Computed values

* adsorbed SiI3CH3 on the Mo–Si-terminated t-MoSi2(110) surface (t = tetragonal): rev-vdW-DF2 (remark: this method missed its lab check on binding energies) harmonic free energy of adsorption at 10 Pa (200 °C) -1.52 eV, harmonic free energy of adsorption at 10 Pa (300 °C) -1.24 eV, harmonic free energy of adsorption at 10 Pa (400 °C) -0.97 eV
* single Sn atom on freestanding 1H-MoS2 monolayer with two adjacent S vacancies in the top S layer, adsorption from the upper side, 79 sheet atoms per supercell: HSE06+rVV10 on r2SCAN+rVV10 geometries highest filled level relative to the vacuum (on the atom's side) -5.94 eV, lowest empty level relative to the vacuum (on the atom's side) -4.93 eV
* CCC adsorbed on the Al/Rh-terminated RhAl(110) surface: rev-vdW-DF2 net Bader charge on the adsorbate -1.74 e, work function change on adsorption (one adsorbate per 1.01 nm²) 0.16 eV, highest harmonic wavenumber of the adsorbate 1499 cm-1
* near-interfacial V_O defect containing 2 added F atoms, a-Al2O3 on a-SiO2, 0.6 Å deep in a-Al2O3, measured from interface 1: HSE06 (remark: one site in one model; not checked against measurements) binding energy (positive if bound) relative to 2 separate atoms of interstitial F 4.7 Å into the amorphous SiO2 (Fermi level at mid-gap of amorphous Al2O3) 5.87 eV, binding energy (positive if bound) relative to 2 separate atoms of interstitial F 4.7 Å into the amorphous SiO2 (Fermi level at the CBM of amorphous Al2O3) 0.44 eV